Calculated properties

rev-vdW-DF2 gives the reaction Ru(C2H5)Cp(CO)2* → RuCp(CO)2* + C2H5* on Ru(10-15) precovered with 4.1 C2H5 per nm² (surface cell area 1.69 nm²) (remark: this method missed its lab check on clean surfaces' barriers; any barrier to entering the layer is left out) an apparent activation barrier, referenced to the gas-phase reactant of -1.34 eV.
r2SCAN molecular dynamics predicts that one impact of a neutral 25 eV Ar atom on Si(100)-(2×1), with one OH and one H on each dimer, and every OH on the same side of the row (incident along the normal, aimed at a point 0.1 Å from the highest Si atom, on a line that passes 0.97 Å from H 2.0 Å above the top and 0.73 Å from O 1.5 Å above the top, slab at 0 K, depths below the host's highest atom, negative above it) (remark: one trajectory, not a mean) has a depth of the projectile at t = 1.2 fs of -4.85 angstrom, a depth of the projectile at t = 7.1 fs of -4.21 angstrom, a depth of the projectile at t = 13 fs of -3.56 angstrom, a depth of the projectile at t = 20.3 fs of -2.85 angstrom, a depth of the projectile at t = 21.4 fs of -2.76 angstrom and a depth of the projectile at t = 29.2 fs of -2.24 angstrom.
r2SCAN+rVV10 gives monoclinic (P21/c) ZrO2 with Tm on 6.25% of the cation sites and compensating vacancies on 1.56% of the O sites (stress-free, one quasi-random Zr30Tm2O63 cell) (remark: not checked against measurements) a shortest pseudocubic lattice parameter of 5.147 angstrom, a length of the middle pseudocubic axis of 5.240 angstrom and a length of the longest pseudocubic cell edge of 5.305 angstrom.
r2SCAN+rVV10 gives BF3 on clean AlN(10-10) (1.08 intact molecules per nm²) (remark: not checked against measurements; at best metastable, as a reacted form is lower in r2SCAN+rVV10; a bond of the surface opens) an adsorption energy (negative if bound) of -0.56 eV.